aqueous half-reaction [Cu(HS)(H2O)4]⁺ + e⁻ ⇌ [Cu(HS)(H2O)] + 3 H2O, ligand, in any protonation state: sulfide by ωB97M-V/C-PCM//B3LYP-D4 with no outer waters and a literature proton hydration energy (remark: the same calculation in ωB97M-V/SMD missed its lab check) → standard electrode potential relative to the standard hydrogen electrode (SHE) 1.02 V
bare Cu(111) slab, Br atom (in Br3Si; bonded to Si) of reacted SiBr4 (split into Br3Si (on Cu) and Br (on Cu)), θ = 1.14 nm⁻² by PBEsol ΔSCF on r2SCAN+rVV10 geometries (remark: not checked against measurements; other products may be lower) → ΔBE(Br 3d5/2) vs. Br bonded to Si in SiBr4(g) (adsorbate-free surface work function Φ added) -2.48 eV
elementary step CH2CCCHCHC* + O* → CHCCCHCHC* + OH* on Rh(211) by harmonic transition-state theory on r2SCAN+rVV10//rev-vdW-DF2 (remark: the same calculation in rev-vdW-DF2 missed its lab check on barriers; the slab's lower magnetic state isn't used) → log10 of the site-normalized forward rate constant in s⁻¹ at unit coverages, 200 °C 1.2, log10 of the site-normalized forward rate constant in s⁻¹ at unit coverages, 300 °C 3.3, log10 of the site-normalized forward rate constant in s⁻¹ at unit coverages, 400 °C 4.8, log10 of the site-normalized backward rate constant in s⁻¹ at unit coverages, 300 °C 0.6
electron-attachment-induced fragmentation of vapor-phase MoCl2Br3 into MoClBr3⁻ and neutral Cl by CCSD(T)//ωB97X-D3(BJ) (remark: not checked against measurements; some of this molecule's thresholds have a large triples correction) → minimum energy thermochemically required for the reaction at 0 K -1.05 eV
hydrogenated amorphous silicon carbonitride (SiCN:H) with 39% H (modelled as Si36N22C28H54), reaction Si-H + HF → Si-F + H2 of one molecule with one Si-H bond, at one 1.47 Å bond picked as typical, with the attacked Si bonded to 1 H and 3 N, and the leaving H to 1 Si, with the molecule beside it, before it reacts by r2SCAN+rVV10 (remark: the glass is a bond-switching model) → Bader charge on the attacked Si atom 2.98 e, Bader charge on the leaving H atom -0.66 e, partial charge (Bader) on the molecule's F -0.80 e, Bader charge q(H) of the transferred atom 0.70 e
diamond cubic Si, W interstitial (W_i), total magnetic moment 1 μB for q = +1 and 0 μB for q = 0 by HSE06 (remark: from an extrapolated curve; such barriers missed their lab check, and real ones can be far lower) → height of the crossing point above the initial-state minimum in the configuration coordinate diagram, hole capture at q = 0 0.24 eV
otherwise uncovered silicon (001) surface with 2×1 periodicity, reaction Cl* + H* → HCl(g) (recombinative desorption) at the two atoms of one dimer (Si-Cl and Sn-H), 2.36 nm² surface cell by r2SCAN+rVV10 (remark: this method missed its lab check on barriers) → activation barrier 1.83 eV, reverse barrier from the adsorbed products 0.10 eV, overall barrier height, largest energy difference between any state and a later, higher one, counting desorption 2.10 eV
free pair of neutral potassium and bismuth atoms, lowest state found, V(r)/(Z_1Z_2e²/4πε_0r) by scalar-relativistic r2SCAN (remark: not checked against measurements) → screening function at an interatomic distance of 0.3 Å 0.120, screening function at an interatomic distance of 0.35 Å 0.0942, screening function at an interatomic distance of 0.4 Å 0.0746, screening function at an interatomic distance of 0.45 Å 0.0597, screening function at an interatomic distance of 0.5 Å 0.0486, screening function at an interatomic distance of 0.6 Å 0.0335
gas-phase dissociation BMe2(OiPr) → BMe2 + OiPr by ωB97M-V//ωB97X-D3(BJ) (remark: not checked against measurements) → 0 K bond dissociation energy 5.93 eV
bare W(110), reaction Hf(NEtMe)4 → C12H31HfN4* + H* (by C-H scission; Hf(NEtMe)4 = tetrakis(ethylmethylamido)hafnium), 1.13 nm² cell by optB88-vdW//r2SCAN+rVV10 (remark: not checked against measurements) → E(adsorbed products) − E(separated reactants) -3.85 eV
Ru(s) (P63/mmc), etch reaction Ru(s) + 3 Hhfac(g) → Ru(hfac)3(g) + 1.5 H2(g) by rev-vdW-DF2//r2SCAN+rVV10 (remark: only r2SCAN+rVV10 has a lab check's verdict) → net reaction energy per atom removed 0.72 eV
gaseous IrO2F⁻, doublet, anion of: fluorodioxoiridium by ωB97X-D3(BJ) → Hirshfeld charge on Ir 0.20 e, Hirshfeld charge on each O atom -0.43 e, Hirshfeld charge on F -0.34 e, Hirshfeld spin population on the Ir atom 0.56, Hirshfeld spin on each O 0.22, Hirshfeld spin population on the F atom -0.01